{"compound": "InRhNi₂B", "space_group": "P4/mmm", "method": "r²SCAN", "shear modulus of elasticity [GPa]": 54.5, "Young's modulus [GPa]": 150, "Poisson's ratio σ": 0.37, "volumetric mass density [g/cm³]": 9.24, "bulk modulus under hydrostatic loading [GPa]": 193, "elastic anisotropy (universal index)": 3.0}
{"compound": "Pt₂Ru₃V₃", "space_group": "Pmmm", "method": "r²SCAN", "shear modulus of elasticity [GPa]": 143, "Young's modulus [GPa]": 362, "Poisson's ratio σ": 0.26, "volumetric mass density [g/cm³]": 12.7, "bulk modulus under hydrostatic loading [GPa]": 255, "elastic anisotropy (universal index)": 0.49}
{"compound": "MgAg2Zn", "space_group": "I-4m2", "method": "r²SCAN", "shear modulus of elasticity [GPa]": 26.8, "Young's modulus [GPa]": 72.9, "Poisson's ratio σ": 0.36, "volumetric mass density [g/cm³]": 7.62, "bulk modulus under hydrostatic loading [GPa]": 85.9, "elastic anisotropy (universal index)": 10}
{"compound": "TbNiSO₇H₃", "space_group": "Pnma", "method": "r2SCAN+U", "shear modulus of elasticity [GPa]": 43.0, "Young's modulus [GPa]": 110, "Poisson's ratio σ": 0.28, "volumetric mass density [g/cm³]": 4.65, "bulk modulus under hydrostatic loading [GPa]": 82.4, "elastic anisotropy (universal index)": 0.08}
{"compound": "Y8P3Te3Se", "space_group": "R-3m", "method": "r2SCAN+rVV10", "shear modulus of elasticity [GPa]": 45.3, "Young's modulus [GPa]": 113, "Poisson's ratio σ": 0.24, "volumetric mass density [g/cm³]": 5.27, "bulk modulus under hydrostatic loading [GPa]": 72.9, "elastic anisotropy (universal index)": 0.94}
{"compound": "VKHBP₂O₉", "space_group": "P-1", "method": "r2SCAN+U", "shear modulus of elasticity [GPa]": 40.0, "Young's modulus [GPa]": 100, "Poisson's ratio σ": 0.26, "volumetric mass density [g/cm³]": 2.97, "bulk modulus under hydrostatic loading [GPa]": 64.5, "elastic anisotropy (universal index)": 0.79}
{"compound": "ScCa₂S₃", "space_group": "P-3m1", "method": "r²SCAN", "shear modulus of elasticity [GPa]": 52.4, "Young's modulus [GPa]": 127, "Poisson's ratio σ": 0.21, "volumetric mass density [g/cm³]": 2.93, "bulk modulus under hydrostatic loading [GPa]": 74.3, "elastic anisotropy (universal index)": 0.47}
{"compound": "PtDyF₇", "space_group": "P2₁/c", "method": "r²SCAN", "shear modulus of elasticity [GPa]": 34.1, "Young's modulus [GPa]": 85.7, "Poisson's ratio σ": 0.26, "volumetric mass density [g/cm³]": 6.51, "bulk modulus under hydrostatic loading [GPa]": 56.6, "elastic anisotropy (universal index)": 2.4}